Simulation summary

- rhombohedral ordered CdSe0.2S0.8 (R3m), S_Cd center, at (0, 0, 0.8), Wyckoff 3a: DFT-HSE06 (remark: further charges may be stable) transition level above valence band (+1/0) 0.45 eV, transition level below conduction band (+1/0) 1.26 eV, transition level above valence band (0/-1) 1.49 eV, transition level below conduction band (0/-1) 0.23 eV, transition level above valence band (-1/-2) 1.68 eV, transition level below conduction band (-1/-2) 0.04 eV
- monoclinic Ca2P2S6 (P2_1/c), Cl_S center, 4e (0.08, 0.19, 0.93): DD-RSH-CAM transition level above valence band (+1/-1) 2.51 eV, transition level below conduction band (+1/-1) 2.42 eV
- monoclinic GeTa2O6 (Cc), v_Ge center: DFT-HSE06 transition level above valence band (0/-1) 0.91 eV, transition level below conduction band (0/-1) 2.39 eV, transition level above valence band (-1/-2) 0.99 eV, transition level below conduction band (-1/-2) 2.31 eV
- monoclinic InGaZnO4 (P2/m), (Ga_Zn + W_In) complex, ordered arrangement of the alloy atoms: DFT-r2SCAN transition level above valence band (+3/+2) 1.52 eV
- orthorhombic Ti3Sn7O20 (Cmmm), v_Ti center, at (0, 0, 0), Wyckoff 2a: r2SCAN with HSE06 band edges (remark: further charges may be stable) transition level above valence band (-3/-4) 1.91 eV, transition level below conduction band (-3/-4) 1.80 eV
- CuNbO3 (C2/m), O vacancy, site 4i at 0.13 0 0.44: DD-RSH-CAM (remark: further charges may be stable) transition level above valence band (+2/0) 2.02 eV, transition level below conduction band (+2/0) 1.10 eV
- Ba2MgB6O12 (R-3), O vacancy, site 18f at 0.05 0.22 0.41: DD-RSH-CAM transition level above valence band (+2/0) 4.87 eV, transition level below conduction band (+2/0) 4.60 eV, transition level above valence band (0/-1) 7.65 eV, transition level below conduction band (0/-1) 1.83 eV, transition level above valence band (-1/-2) 8.40 eV, transition level below conduction band (-1/-2) 1.07 eV
- zinc-blende CdS, v_S center: DFT-HSE06 transition level above valence band (+2/0) 1.47 eV, transition level below conduction band (+2/0) 0.64 eV